Calculated properties

| crystal | space group | case | method | CBM depth below vacuum [eV] |
|---|---|---|---|---|
| WSSe | Pnma | sheet, 1 layer | rev-vdW-DF2 | 3.8 |